Computed values

| compound | symmetry | theory | Ag-site bond length averaged over the 8 nearest neighbours [Å] |
|---|---|---|---|
| AgAuSn6Bi2 | P2 | GGA-PBEsol | 2.919 |
| monoclinic AuAg<sub>3</sub>Sn<sub>4</sub> | #12 | GGA-PBE | 2.904 |